DFT results

cubic carbon (Fd-3m), Ge at a substitutional site adjacent to Mg at a substitutional site, charge -1, spin 1/2, about Cs symmetry, nucleus: C with 3 C at 1.45 to 1.53 Å and 1 Mg at 1.84 Å, 2.25 Å from the atom with the most spin / PBEsol on HSE06 geometries / ¹³C Fermi contact term a: 98.3 MHz / dipolar ¹³C hyperfine coupling constant T (A∥ = a_iso + 2T): 34.9 MHz / spin density integrated over the atom's Voronoi cell: 0.283 electrons
4H-carborundum, Si-site Pd, 4H polytype, charge 0, spin 1, on the hexagonal site of Si, about Cs symmetry, nucleus: C with 3 Si at 1.86 to 1.89 Å and 1 Pd at 2.03 Å, 2.03 Å from the atom with the most spin, mean of 2 alike / DD-PBE0 on HSE06 geometries (remark: the ground state is unsure) / ¹³C Fermi contact term a: 5.57 MHz / dipolar ¹³C hyperfine coupling constant T (A∥ = a_iso + 2T): 5.21 MHz / spin density integrated over the atom's Voronoi cell: 0.129 electrons